Calculated properties

Ba1 Cu1 La1 O6 Ru1 (P1) | r2SCAN | first-neighbor distance r(Ru–O): 1.94 Å | first-neighbor distance r(Cu–O): 1.97 Å | first-neighbor distance r(La–O): 2.46 Å | first-neighbor distance r(Ba–O): 2.68 Å
Bi2 Sr1 Zn2 (P-3m1) | r2SCAN+rVV10 | first-neighbor distance r(Zn–Bi): 2.78 Å | first-neighbor distance r(Sr–Bi): 3.38 Å
BaPtCm2O5 (P4/mbm) | r2SCAN | first-neighbor distance r(Pt–O): 2.01 Å | closest curium–oxygen separation: 2.29 Å | first-neighbor distance r(Ba–O): 2.97 Å
YZn2In2 (I4/mmm) | r2SCAN | smallest zinc–zinc separation d<sub>min</sub>: 2.33 Å | first-neighbor distance r(Zn–In): 2.74 Å | first-neighbor distance r(Y–Zn): 3.25 Å
CaYPt4Si4 (P4mm) | r2SCAN | first-neighbor distance r(Pt–Si): 2.38 Å | first-neighbor distance r(Y–Pt): 3.17 Å | first-neighbor distance r(Ca–Si): 3.19 Å
Ba1 Cl6 Np1 Tl1 (P-31c) | r2SCAN+U | first-neighbor distance r(Np–Cl): 2.76 Å | first-neighbor distance r(Ba–Cl): 3.08 Å | first-neighbor distance r(Tl–Cl): 3.24 Å
Ag1 Cl8 Na3 Tl3 (C2/m) | r2SCAN+rVV10 | first-neighbor distance r(Ag–Cl): 2.46 Å | first-neighbor distance r(Na–Cl): 2.76 Å | first-neighbor distance r(Tl–Cl): 3.14 Å
Al1 Ti2 (P6<sub>3</sub>/mmc) | r2SCAN | first-neighbor distance r(Ti–Al): 2.62 Å | smallest titanium–titanium separation d<sub>min</sub>: 2.76 Å
AgHgTeI (R3m) | r2SCAN+rVV10 | first-neighbor distance r(Ag–Te): 2.73 Å | first-neighbor distance r(Hg–Te): 2.77 Å | first-neighbor distance r(Ag–I): 2.86 Å
In3 Y3 Zn1 (C2/m) | r2SCAN | first-neighbor distance r(Zn–In): 2.67 Å | smallest indium–indium separation d<sub>min</sub>: 2.87 Å | first-neighbor distance r(Y–In): 3.13 Å
KAgIBr6 (P1) | r2SCAN+rVV10 | first-neighbor distance r(Ag–Br): 2.53 Å | first-neighbor distance r(I–Br): 2.69 Å | first-neighbor distance r(K–Br): 3.18 Å
Sr2Pd9Sn4 (P-3m1) | r2SCAN | first-neighbor distance r(Pd–Sn): 2.63 Å | smallest palladium–palladium separation d<sub>min</sub>: 2.66 Å | first-neighbor distance r(Sr–Pd): 3.16 Å
Pb3Te2Cl2 (C2/m) | r2SCAN+rVV10 | first-neighbor distance r(Pb–Cl): 2.88 Å | first-neighbor distance r(Pb–Te): 3.15 Å
Ba2 Bi1 Sb1 Se5 (Cmc2<sub>1</sub>) | r2SCAN+rVV10 | first-neighbor distance r(Sb–Se): 2.70 Å | first-neighbor distance r(Bi–Se): 2.83 Å | first-neighbor distance r(Ba–Se): 3.22 Å
Sr2AgZn4Sn3 (P-4m2) | r2SCAN | first-neighbor distance r(Zn–Sn): 2.65 Å | first-neighbor distance r(Ag–Zn): 2.71 Å | first-neighbor distance r(Sr–Sn): 3.44 Å
Ca7 In1 N4 (Pbam) | r2SCAN | first-neighbor distance r(Ca–N): 2.33 Å | smallest indium–indium separation d<sub>min</sub>: 3.60 Å
C16H12Ag2N8 (P-1) | r2SCAN+rVV10 | first-neighbor distance r(C–H): 1.09 Å | first-neighbor distance r(C–N): 1.16 Å | smallest carbon–carbon separation d<sub>min</sub>: 1.39 Å | first-neighbor distance r(Ag–N): 2.21 Å
La3CuO2S3 (Pnma) | r2SCAN | first-neighbor distance r(Cu–S): 2.30 Å | first-neighbor distance r(La–O): 2.31 Å
Bi2 W1 Y6 (P-62m) | r2SCAN+rVV10 | first-neighbor distance r(Y–W): 2.94 Å | first-neighbor distance r(Y–Bi): 3.21 Å
Al8 Fe1 Mg3 O36 Si10 (C2) | r2SCAN+U | first-neighbor distance r(Si–O): 1.58 Å | first-neighbor distance r(Al–O): 1.71 Å | first-neighbor distance r(Mg–O): 2.09 Å | first-neighbor distance r(Fe–O): 2.14 Å
C1 Ga1 Nb2 (R-3m) | r2SCAN | first-neighbor distance r(Nb–C): 2.18 Å | first-neighbor distance r(Nb–Ga): 2.86 Å
Br3 Ce1 (Cmcm) | r2SCAN+rVV10 | first-neighbor distance r(Ce–Br): 2.94 Å
Cl10 Cs4 O1 Ru2 (Pbca) | r2SCAN+rVV10 | first-neighbor distance r(Ru–O): 1.78 Å | first-neighbor distance r(Ru–Cl): 2.36 Å | first-neighbor distance r(Cs–Cl): 3.44 Å
C12H20Ge2O2 (P21/c) | r2SCAN+rVV10 | first-neighbor distance r(H–C): 1.09 Å | first-neighbor distance r(C–O): 1.23 Å | smallest carbon–carbon separation d<sub>min</sub>: 1.35 Å | first-neighbor distance r(Ge–C): 1.95 Å
YSc2SnN (P4/mmm) | r2SCAN | first-neighbor distance r(Sc–N): 2.24 Å | first-neighbor distance r(Y–N): 2.38 Å | first-neighbor distance r(Y–Sn): 3.17 Å
Ba2 Bi1 O4 (C2) | r2SCAN | first-neighbor distance r(Bi–O): 2.11 Å | first-neighbor distance r(Ba–O): 2.50 Å
Ge2 Ir1 Pd1 (P2<sub>1</sub>/m) | r2SCAN | first-neighbor distance r(Ir–Ge): 2.44 Å | first-neighbor distance r(Pd–Ge): 2.52 Å
At5 Sb1 Sr4 (C2/m) | r2SCAN+rVV10 | first-neighbor distance r(Sr–Sb): 3.24 Å | first-neighbor distance r(Sr–At): 3.37 Å
O4 Rb4 Rh1 (I4/m) | r2SCAN | first-neighbor distance r(Rh–O): 1.92 Å | first-neighbor distance r(Rb–O): 2.85 Å
K2 O9 Si3 Ti1 (R3) | r2SCAN | first-neighbor distance r(Si–O): 1.60 Å | first-neighbor distance r(Ti–O): 1.95 Å | first-neighbor distance r(K–O): 2.73 Å
Sc4SbAs3 (Cmmm) | r2SCAN | first-neighbor distance r(Sc–As): 2.72 Å | first-neighbor distance r(Sc–Sb): 2.86 Å
ScZnSn2 (P4/mmm) | r2SCAN | first-neighbor distance r(Sc–Sn): 3.07 Å | first-neighbor distance r(Zn–Sn): 3.07 Å